Calculations on YScAg4 in C2/m (+1% biaxial strain in the (010) plane) with r²SCAN+SOC yield an atomic volume of 20.0 A^3/atom.
With PET-MAD-S 1.6+D3(BJ) (machine-learned potential), we obtain for In4Se3S in R3m (at 0.5 GPa) an atomic volume of 28.0 A^3/atom.